Simulation summary

Crystal, System, Functional, Remark, Result
a Ge dangling bond (backed by two Si and one Ge) near the interface of SiO2 on relaxed Si0.5Ge0.5(001), "0.5 Å into the Si0.5Ge0.5 from interface 2, total charge 0, reaction: Ge• + H2 → Ge-H + H", r2SCAN+rVV10 + transition-state theory with a kT/h prefactor, "one path at one site in one model; the released atom ends up bonded, not free; the same calculation in HSE06 missed its lab check", log10(k_rev/s⁻¹) with zero-point energy correction at 125 °C 2.5; log10(k_rev/s⁻¹) with zero-point energy correction at 400 °C 7.0
reaction RuCp2* → Ru(cyclo[CCHCHCHCH])(Cp)* + H* on Ru(0001) precovered with 3.8 NH per nm², A = 1.59 nm², r2SCAN+rVV10//rev-vdW-DF2, the same calculation in rev-vdW-DF2 missed its lab check on clean surfaces' barriers; any barrier to entering the layer is left out, TS energy vs. gas-phase reactant -0.58 eV